With PBEsol at r2SCAN's lattice, we obtain for S_N in hexagonal gallium nitride (charge state +1, C_3v symmetry) a mean separation of the defect's sulfur atom from 4 neighbouring gallium atoms of 2.251 Å.

With transition-state theory on RPBE with r2SCAN+rVV10's prefactor, we obtain for a lone Ni adatom on 1.5% biaxially compressed Mo(110) (remark: not checked against measurements) a hopping rate per path in the easiest direction at 25 °C of 550000 s⁻¹, a hopping rate per path in the easiest direction at 100 °C of 1.1e+07 s⁻¹, a hopping rate per path in the easiest direction at 250 °C of 3.3e+08 s⁻¹ and a hopping rate per path in the easiest direction at 400 °C of 2.2e+09 s⁻¹.

With DFT-r2SCAN, we obtain for He_i migration in nickel disilicide [Fm-3m] (He kick-out mechanism on the Si sublattice, rate-limiting saddle for three-dimensional diffusion, 4 Si and 3 Ni around He, host Si relaxed off-site) a ħω of He (softer of two modes perpendicular to the path, fixed host) of 82 meV and an energy ħω of the higher of the two He modes transverse to the diffusion path (frozen lattice) of 90 meV.

With rev-vdW-DF2, we obtain for an ordered monolayer of the carboxylic acid C13H26O2 (R-COOH → RCOO* + ½ H2, R = dodecyl) on unmodified aluminum (111) (4.15 molecules per square nanometre, with 2 in the computational cell) (remark: this kind of calculation missed its lab check; such tilts were far too large) an average tail tilt angle from the surface normal of 44 °.

Calculations on niobium trialuminide [I4/mmm] (D0₂₂-type, tensile strain along [001] with all other stress components relaxed) with DFT-r2SCAN (remark: past the first instability in r2SCAN) yield a minimum eigenvalue of the acoustic tensor at 17.5% tensile strain of 28.9 GPa and a minimum eigenvalue of the acoustic tensor at 20% tensile strain of -47.4 GPa.

Calculations on the O recoil in IGZO (layered, ordered Ga/Zn sites, lattice constants b < a < c, 2 Ga + 2 Zn neighbours, 182 atoms, T = 0 K, PKA direction [1 -0.3 -0.75], 42° from the nearest bond direction, impact parameter 0.3 Å on the O atom 2.6 Å along the path, single run with E_PKA = 24.8 eV) with r2SCAN molecular dynamics (remark: may be off, as a trajectory didn't conserve energy well) yield a PKA displacement at t = 28.01 fs of 2.60 Å, a PKA displacement at t = 42.02 fs of 2.26 Å, a PKA displacement at t = 62.42 fs of 1.72 Å, a PKA displacement at t = 93.19 fs of 1.13 Å, a PKA displacement at t = 138.79 fs of 0.28 Å and a PKA displacement at t = 209.22 fs of 0.13 Å.

Calculations on the reaction Cu(PF3)* + PF3(g) → Cu(PF3)2* at a top Cu atom (originally bonded to 4 Cl) on CuCl2(001) surface (A = 1.67 nm² per surface cell) with HSE06-D3(BJ)//r2SCAN+rVV10 (remark: not checked against measurements; a lower magnetic state may exist; a state may be metastable; an electron also moves, which the equation doesn't show; another spin state is close in energy; its electronic state is in doubt) yield a ligand-uptake reaction energy of 0.75 eV.

Calculations on polar orthorhombic (Pca21) Hf0.5Zr0.5O2 with Ca on 6.25% of the cation sites and compensating vacancies on 3.12% of the O sites ((001) film at -2% biaxial strain, one quasi-random Hf15Zr15Ca2O62 cell, lowest unconstrained path found for polarization reversal in 32 formula units) with HSE06 on r2SCAN+rVV10 geometries (remark: not checked against measurements; the path passes a structure below both polar states) yield a transition-state energy for polarization switching, relative to the initial polar state of 20.6 meV per formula unit.